Calculated properties

Task: estimate the r²SCAN+rVV10 result for a neutral Va_{Bi} center in Bi₂SeS₂ [R-3m] (at the Bi-rich extreme).
Answer: formation energy 3.04 eV

Task: estimate the r²SCAN+U result for a neutral Va_{O} center in apatite-type barium chlorovanadate (at the O-rich extreme).
Answer: formation energy 5.29 eV

Q: What does r²SCAN+rVV10 give for a neutral Va_{Cu} center in Cu₂HgSiTe₃Se [Cm] (at the Cu-rich extreme)?
A: The formation energy is -0.03 eV.

Q: What does r2SCAN meta-GGA give for a neutral Va_{C} center in beta-niobium subcarbide (at the C-rich extreme)?
A: The formation energy is 2.71 eV.

Q: What does r2SCAN meta-GGA give for a neutral Va_{N} center in NaSi₆N₄ [Cc] (at the N-rich extreme)?
A: The formation energy is 4.62 eV.

Task: estimate the r²SCAN+rVV10 result for a neutral Va_{Ag} center in Cs₂AgVTe₄ [Fddd] (at the Ag-rich extreme).
Answer: formation energy 0.87 eV

Task: estimate the r2SCAN meta-GGA result for a neutral Va_{In} center in Th₄ZrAgIn₂ [I4/mcm] (at the In-rich extreme).
Answer: formation energy 2.77 eV

Task: estimate the r2SCAN meta-GGA result for a neutral Va_{O} center in orthorhombic yttrium molybdate [Pbcn] (at the O-rich extreme).
Answer: formation energy 5.28 eV

Task: estimate the r2SCAN meta-GGA result for a neutral Va_{O} center in YNi₃Al₄O₁₂ [Im-3] (at the O-rich extreme).
Answer: formation energy 3.09 eV

Task: estimate the r2SCAN meta-GGA result for a neutral O vacancy in LiZnTaO4 [Imma] (O-rich).
Answer: formation energy 5.36 eV

Q: What does r2SCAN meta-GGA give for a neutral Va_{Ca} center in Ca₂AgCd₃As₄ [P-3m1] (at the Ca-rich extreme)?
A: The formation energy is 4.85 eV.

Q: What does r2SCAN meta-GGA give for a neutral Va_{O} center in CaPtSiO₅ [P-1] (at the O-rich extreme)?
A: The formation energy is 2.38 eV.